{"formula": "anti-NiAs-type rhodium monoboride", "xc": "r²SCAN, Reuss's bound at 300 K", "r2SCAN Reuss-averaged bulk modulus at 300 K [GPa]": 278.7}
{"formula": "yttrium palladium selenide YPd3Se4", "sg": "Pm-3n", "xc": "r²SCAN, Reuss's bound at 300 K", "r2SCAN Reuss-averaged bulk modulus at 300 K [GPa]": 93.7}